## BeMgSiC<sub>2</sub> (space group P3m1)
r2SCAN meta-GGA results
net magnetic moment μ: 0.00 μB/atom

## Hf3ZnN (space group Cmcm)
r2SCAN meta-GGA results
bulk modulus B<sub>0</sub>: 162 GPa

## ZrTe<sub>2</sub>Br<sub>5</sub> (space group C2/m)
r²SCAN+rVV10 results
volume: 34.1 Å³ per atom

## TcLaO<sub>5</sub> (space group I4<sub>1</sub>/amd)
r2SCAN meta-GGA results
calculated Kane energy E<sub>P</sub> of the lowest direct interband transition: 0.00 eV

## Be<sub>2</sub>ZnHgS<sub>4</sub> (space group I-42m)
r2SCAN meta-GGA results
net magnetic moment μ: 0.00 μB/atom

## W<sub>2</sub>HgSmO<sub>8</sub> (space group P-1)
r²SCAN+rVV10 results
decomposition energy (negative if stable): 36 meV per atom

## Li2Ir (space group P6/mmm), spin-orbit: if heavy
the Boltzmann equation for a metal (on r²SCAN's electron-phonon coupling, with PBEsol's spin-orbit correction) results
phonon-limited electrical resistivity at room temperature (r2SCAN, including any spin-orbit correction): 4.33 μΩ-cm
electrical resistivity due to phonon scattering at room temperature in the direction of highest conductivity (r²SCAN plus any spin-orbit coupling correction): 1.57 μΩ-cm
ratio of worst-direction to best-direction resistivity in r2SCAN, after any SOC correction: 22.52
electron mean free path λ at room temperature (r2SCAN, with any SOC correction): 23.3 nm
electron Drude lifetime τ<sub>D</sub> at room temperature from r2SCAN, with spin–orbit correction if any: 26.2 fs
r2SCAN resistivity of a square wire of width 8 nm at room temperature, including any spin-orbit correction: 2.7 μΩ-cm

## Sn<sub>2</sub>PbGeTe<sub>4</sub> (space group Cm), temperature: 600, doping: 19
r²SCAN's bands with HSE06's correction to the gap (without spin-orbit coupling) results
calculated band gap of the band structure used (negative for band overlap): 0.64 eV